First-principles data

amorphous InGaZnO4 generated with a cooling rate of 3 K/ps, Zn atom (neighbours O at 1.90, 1.92, 2.02 and 2.41 Å; nearest metal In at 3.01 Å; 2.5 Å from the defect) at an O vacancy (charge +2; the missing O was bonded to 2 In and 1 Zn; nearest metals In at 2.2 Å, Zn at 2.5 Å, Ga at 2.9 Å, In at 3.4 Å and Zn at 3.5 Å)
functional: r²SCAN
remark: such values missed their lab check; a learned potential made the glass
⁶⁷Zn C_Q: 39.9 MHz
electric field gradient asymmetry parameter: 0.79